DFT results

At the DD-RSH-CAM level, Y on Li's site in ferroelectric LiTaO3 in R3c shows a (2+/+) defect level above the top of the valence band of 5.94 eV and a (2+/+) defect level below the bottom of the conduction band of 0.68 eV.
At the hybrid DFT (HSE06) level, Pt incorporated on the Zr sublattice in monoclinic zirconia (remark: spin-orbit coupling matters here, and is left out; less sure for a partly filled d or f shell; the host's gap may be too narrow) shows a (+/0) defect level above the top of the valence band of 0.92 eV, a (+/0) defect level below the bottom of the conduction band of 4.34 eV, a (0/2-) defect level above the top of the valence band of 2.92 eV, a (0/2-) defect level below the bottom of the conduction band of 2.35 eV, a (2-/4-) defect level above the top of the valence band of 4.57 eV and a (2-/4-) defect level below the bottom of the conduction band of 0.70 eV.
At the hybrid DFT (HSE06) level, Pt_Mo + H adatom pair in a suspended 2H-MoS₂ monolayer (remark: such values missed their lab check) shows a (2+/+) defect level above the top of the valence band of -0.37 eV, a (2+/+) defect level below the bottom of the conduction band of 2.59 eV, a charge-state transition energy E(+2/+1) on the absolute vacuum scale of -6.74 eV, a (+/0) defect level above the top of the valence band of 0.69 eV, a (+/0) defect level below the bottom of the conduction band of 1.53 eV and a charge-state transition energy E(+1/0) on the absolute vacuum scale of -5.68 eV.
At the DD-RSH-CAM level, Si incorporated on the O sublattice in B-tantalum pentoxide (site 4e (2 × Ta, mean bond length 1.91 Å)) (remark: not converged with the cell's size) shows a (2+/+) defect level above the top of the valence band of 4.92 eV, a (2+/+) defect level below the bottom of the conduction band of 0.73 eV, a (+/2-) defect level above the top of the valence band of 5.18 eV and a (+/2-) defect level below the bottom of the conduction band of 0.48 eV.
According to r²SCAN+rVV10, H_i (intralayer) in free-standing monolayer 2H-MoSe₂ (remark: such values missed their lab check) has a (+/0) defect level above the top of the valence band of 1.05 eV, a (+/0) defect level below the bottom of the conduction band of 0.52 eV, a charge-state transition energy E(+1/0) on the absolute vacuum scale of -4.53 eV, a (0/-) defect level above the top of the valence band of 1.79 eV, a (0/-) defect level below the bottom of the conduction band of -0.22 eV and a charge-state transition energy E(0/-1) on the absolute vacuum scale of -3.79 eV.
According to hybrid DFT (HSE06), vanadium incorporated on the B sublattice in hexagonal boron nitride (remark: less sure for a partly filled d or f shell; a charge may not be stable; the host's gap may be too narrow; this method missed its lab check) has a (2+/+) defect level above the top of the valence band of 0.23 eV and a (2+/+) defect level below the bottom of the conduction band of 5.28 eV.
At the DFT (r2SCAN) level, Ge incorporated on the N sublattice in beta-silicon nitride (ground-state configuration in each charge state) (remark: its two charges lie on unlike sites or axes; one charge would lose its carrier to a band; not checked against measurements) shows a (3+/+) defect level above the top of the valence band of -0.05 eV, a dε(+3/+1)/dP, referenced to the VBM of 39 meV/GPa and a ∂(E_CBM − ε(+3/+1))/∂P of -24 meV/GPa.
At the DD-r²SCAN level, As incorporated on the Si sublattice in alpha-quartz silica in P3₂21 (ground-state configuration in each charge state) (remark: not checked against measurements) shows a (+/-) defect level above the top of the valence band of 6.25 eV, a dε(+1/-1)/dP, referenced to the VBM of 95 meV/GPa and a ∂(E_CBM − ε(+1/-1))/∂P of 34 meV/GPa.
According to hybrid DFT (HSE06), Na incorporated on the Ga sublattice in cubic gallium arsenide (remark: spin-orbit coupling matters here, and is left out; may be too deep) has a (0/-) defect level above the top of the valence band of 0.30 eV, a (0/-) defect level below the bottom of the conduction band of 1.06 eV, a (-/2-) defect level above the top of the valence band of 0.70 eV and a (-/2-) defect level below the bottom of the conduction band of 0.66 eV.
According to r²SCAN+rVV10, niobium atom replacing tungsten in a free-standing 2H-WSe₂ monolayer (remark: depends on the cell's size; a carrier spreads over the cell; such values missed their lab check) has a (0/-) defect level above the top of the valence band of 0.45 eV, a (0/-) defect level below the bottom of the conduction band of 1.26 eV and a charge-state transition energy E(0/-1) on the absolute vacuum scale of -4.90 eV.
At the hybrid DFT (HSE06) level, substitutional chlorine on the zirconium sublattice of an unsupported β-ZrNCl monolayer (remark: the same atoms are lower as another defect; such values missed their lab check) shows a (-/2-) defect level above the top of the valence band of 2.98 eV, a (-/2-) defect level below the bottom of the conduction band of -0.09 eV and a charge-state transition energy E(-1/-2) on the absolute vacuum scale of -4.45 eV.
At the HISS level, Cu incorporated on the Ga sublattice in monoclinic gallium oxide (at the Ga site with 6 O neighbors (average distance 2.00 Å), spin moment 2 μB in the 0 charge state and 1 μB in the -1 charge state) (remark: this method missed its lab check) shows a (0/-) defect level above the top of the valence band of 2.29 eV and a (0/-) defect level below the bottom of the conduction band of 3.10 eV.
At the DFT (r2SCAN) level, Se on O's site in monoclinic HfO2 in P21/c (on the O site with 3 Hf neighbours at a mean 2.08 Å, net spin 1 μB at charge +3 and 0 μB at charge +2) (remark: it has rearranged away from the named sites; one charge is never the lowest (negative U); this method missed its lab check) shows a (3+/2+) defect level above the top of the valence band of 0.57 eV and a (3+/2+) defect level below the bottom of the conduction band of 4.02 eV.
According to dielectric-dependent range-separated hybrid r²SCAN, free-standing 1T-PtSe₂ monolayer with Nb at the Pt site (remark: such values missed their lab check) has a (+/0) defect level above the top of the valence band of 1.08 eV, a (+/0) defect level below the bottom of the conduction band of 1.40 eV, a charge-state transition energy E(+1/0) on the absolute vacuum scale of -5.36 eV, a (0/-) defect level above the top of the valence band of 2.20 eV, a (0/-) defect level below the bottom of the conduction band of 0.28 eV and a charge-state transition energy E(0/-1) on the absolute vacuum scale of -4.25 eV.
At the hybrid DFT (HSE06) level, Ge incorporated on the S sublattice in wurtzite cadmium sulfide shows a (4+/2+) defect level above the top of the valence band of 0.77 eV, a (4+/2+) defect level below the bottom of the conduction band of 1.46 eV, a (0/-) defect level above the top of the valence band of 1.71 eV and a (0/-) defect level below the bottom of the conduction band of 0.52 eV.
According to r²SCAN with HSE06 band edges, Zn in an interstitial position in wurtzite beryllium oxide (remark: a lower state may be missing; an unsure finite-size correction; the host's gap may be too narrow) has a (2-/3-) defect level above the top of the valence band of 8.83 eV, a (2-/3-) defect level below the bottom of the conduction band of 0.73 eV, a (3-/4-) defect level above the top of the valence band of 9.11 eV and a (3-/4-) defect level below the bottom of the conduction band of 0.45 eV.
At the HISS level, Pt incorporated on the Ga sublattice in IGZO (InGaZnO₄) in P2/m (cation-ordered structure, total magnetic moment 1 μB for q = 0 and 0 μB for q = -1) (remark: this method missed its lab check) shows a (0/-) defect level above the top of the valence band of 2.92 eV and a (0/-) defect level below the bottom of the conduction band of 1.12 eV.
At the DD-r²SCAN level, a pair made of Sn incorporated on the Ga sublattice and a missing Ga atom in wurtzite gallium nitride in P6₃mc (spin magnetic moments of 3 and 2 μB in charge states +1 and 0, respectively) (remark: the spin is unsure) shows a (+/0) defect level above the top of the valence band of 1.18 eV and a (+/0) defect level below the bottom of the conduction band of 2.51 eV.
At the HSE06 + a hydrogenic model with r²SCAN's band mass level, Y on Hf's site in 1T-HfS2 in P-3m1 (remark: not checked against measurements) shows a (0/-) defect level above the top of the valence band of 0.03 eV and a (0/-) defect level below the bottom of the conduction band of 1.80 eV.
According to DD-RSH-CAM, C on O's site in tetragonal BaTiO3 in P4mm (on the 2c site with 2 Ti neighbours at a mean 1.99 Å) (remark: the perfect host is probably unstable at 0 K) has a (4+/2-) defect level above the top of the valence band of 3.15 eV and a (4+/2-) defect level below the bottom of the conduction band of 1.21 eV.
At the HISS level, a missing Al atom in wurtzite aluminum nitride in P6₃mc (μ_tot(q = -2) = 1 μB, μ_tot(q = -3) = 0 μB, q = -2 in a metastable atomic configuration) (remark: this method missed its lab check) shows a (2-/3-) defect level above the top of the valence band of 3.33 eV and a (2-/3-) defect level below the bottom of the conduction band of 3.29 eV.
At the PBEsol on r²SCAN geometries level, one Cu interstitial in porous carbon-doped oxide (SiCOH) with a methyl-to-Si ratio of 2/3 (most stable site in each amorphous cell, cell-averaged) (remark: not checked against measurements; the glass is a bond-switching model) shows a (+/-) defect level above the top of the valence band of 3.71 eV.
At the hybrid DFT (HSE06) level, nickel atom replacing tellurium in a free-standing 2H-MoTe₂ monolayer (remark: the defect holds the carrier little better than the perfect sheet does; such values missed their lab check) shows a (-/2-) defect level above the top of the valence band of 1.92 eV, a (-/2-) defect level below the bottom of the conduction band of -0.35 eV and a charge-state transition energy E(-1/-2) on the absolute vacuum scale of -3.30 eV.
At the r²SCAN+rVV10 with spin–orbit coupling level, free-standing single layer of 1T-SnS₂ with one adsorbed indium atom (remark: such values missed their lab check) shows a (2+/+) defect level above the top of the valence band of -0.63 eV, a (2+/+) defect level below the bottom of the conduction band of 2.59 eV and a charge-state transition energy E(+2/+1) on the absolute vacuum scale of -7.74 eV.
At the G0W0 from r²SCAN + r²SCAN relaxation energies level, Cl incorporated on the F sublattice in α-aluminum fluoride in R3̄c (remark: the host's gap may be too narrow; not converged with the cell's size; not checked against measurements) shows a (+/0) defect level above the top of the valence band of 3.93 eV.
According to r²SCAN+rVV10 with spin–orbit coupling, Sb-for-Ge substitution in suspended single-layer GeS with puckered (phosphorene-like) structure (remark: an unsure charge correction; such values missed their lab check) has a (-/2-) defect level above the top of the valence band of 2.80 eV, a (-/2-) defect level below the bottom of the conduction band of -0.85 eV and a charge-state transition energy E(-1/-2) on the absolute vacuum scale of -2.53 eV.
According to DD-r²SCAN, Ga incorporated on the P sublattice in zincblende indium phosphide in F4̄3m (spin magnetic moments of 3 and 2 μB in charge states +1 and 0, respectively) (remark: the same atoms are lower as another defect; the spin is unsure) has a (+/0) defect level above the top of the valence band of 0.46 eV and a (+/0) defect level below the bottom of the conduction band of 1.02 eV.
According to HSE06 + a hydrogenic model with r²SCAN's band mass, In on Sn's site in alpha-SnO in P4/nmm (remark: an unsure finite-size correction; this method missed its lab check) has a (0/-) defect level above the top of the valence band of 0.11 eV and a (0/-) defect level below the bottom of the conduction band of 0.23 eV.
Experimentally, Si (Fd-3m) has a defect level above the valence band of 0.25 eV (for Mn, double donor (+/++), interstitial), a defect level above the valence band of 0.25 eV (for Mn, double donor +/++, interstitial), a defect level above the valence band of 0.75 eV (for Mn, donor (0/+), interstitial) and a defect level below the conduction band of 0.43 eV (for Mn, donor, interstitial Mn). At the DD-RSH-CAM level, Mn in an interstitial position in diamond cubic silicon (remark: a lower state may be missing; a less sure level; may be too deep; less sure for a partly filled d or f shell; this method missed its lab check) shows a (2+/+) defect level above the top of the valence band of 0.69 eV, a (2+/+) defect level below the bottom of the conduction band of 0.40 eV, a (+/0) defect level above the top of the valence band of 1.09 eV and a (+/0) defect level below the bottom of the conduction band of 0.00 eV.
According to r²SCAN with HSE06 band edges, B incorporated on the N sublattice in YAl₃N₄ (yttrium aluminum nitride) in Cm (ordered alloy, Wyckoff position 2a, neighbors: 2 Al + 2 Y, mean distance 1.99 Å) (remark: an unsure finite-size correction; the host's gap may be too narrow) has a (5+/4+) defect level above the top of the valence band of 0.69 eV, a (5+/4+) defect level below the bottom of the conduction band of 3.02 eV, a (4+/2+) defect level above the top of the valence band of 0.85 eV and a (4+/2+) defect level below the bottom of the conduction band of 2.86 eV.
According to DFT (r2SCAN), a pair made of C incorporated on the O sublattice and a missing O atom in ordered Hf₀.₅Zr₀.₅O₂ in Pc (atomically ordered alloy, global-minimum geometry for each charge state q) (remark: its two charges lie on unlike sites or axes; not checked against measurements) has a (0/2-) defect level above the top of the valence band of 3.62 eV, a dε(0/-2)/dP, referenced to the VBM of 6 meV/GPa and a ∂(E_CBM − ε(0/-2))/∂P of 7 meV/GPa.
At the r²SCAN with HSE06 band edges level, Ir on Si's site in Si2ON2 in Cmc21 (remark: spin-orbit coupling matters here, and is left out; less sure for a partly filled d or f shell; the host's gap may be too narrow) shows a (+/0) defect level above the top of the valence band of 2.12 eV, a (+/0) defect level below the bottom of the conduction band of 4.49 eV, a (0/-) defect level above the top of the valence band of 3.49 eV, a (0/-) defect level below the bottom of the conduction band of 3.13 eV, a (-/2-) defect level above the top of the valence band of 4.38 eV and a (-/2-) defect level below the bottom of the conduction band of 2.23 eV.